Computed values

A Zn atom (with a share of the trapped electrons; neighbours O at 1.92, 1.96 and 2.01 Å; nearest metal In at 2.63 Å; 2.15 Å from the defect) at an O vacancy holding one H (charge -1; as H on metal; the missing O was bonded to 2 In and 1 Zn; nearest metals In at 1.9 Å, Zn at 2.2 Å, In at 2.2 Å, Ga at 3.3 Å and Ga at 3.6 Å) in amorphous InGaZnO4 was studied in HSE06 on r²SCAN geometries (remark: such values missed their lab check; a learned potential made the glass; it may ionize in a larger cell; metals trap two of the electrons, and in HSE06 such forms are almost never as stable as charge +1; includes a lasting rearrangement of the glass), where its ⁶⁷Zn quadrupolar coupling constant C_Q equals -16.4 MHz and its η (EFG) equals 0.62.
CH3F adsorbed on Ru(0001) was studied in rev-vdW-DF2 (remark: this method missed its lab check), where its surface binding energy of the adsorbate, E_b (negative if bound) equals -0.28 eV and its ΔE_f (vs. CH4(g), HF(g), H2(g)) equals 0.83 eV.
A C atom (in a molecule with no bond to the surface; bonded to H, N and C; one of 2 alike) of intact adsorbed pyridine on α-cristobalite SiO2(101) with 4.9 single silanols per nm² (coverage 0.61 per nm²) was studied in r²SCAN on r²SCAN+rVV10 geometries, where its ground-state q_Bader(C) equals 0.57 e, its QTAIM charge of C in the presence of the core hole, including the hole's charge equals -0.69 e, its number of electrons gained by the adsorbate on core-hole formation from Bader analysis, which overestimates the charge transfer equals 0.08 and its difference between the highest and lowest initial-state C 1s shifts of like atoms equals 0.09 eV.
Within ωB97M-V//r²SCAN+rVV10, the reaction [C2H5S]* + HfCp(NMe2)3 → NMe2* + [C2H5S]Hf(C5H5)(NMe2)2 (HfCp(NMe2)3 = (cyclopentadienyl)tris(dimethylamido)hafnium) at a full inhibitor layer of ethanethiol (bound by EtSH + OH* → C2H5S* + H2O; 3.3 per nm²) on non-crystalline HfO2 with 6.7 surface OH groups per square nanometer (1.19 nm² cell) (remark: not checked against measurements; one patch of a glass that a learned potential made; the separated products may be too high) is found to have a ΔE_rxn (separated reactants → separated products) of 0.03 eV.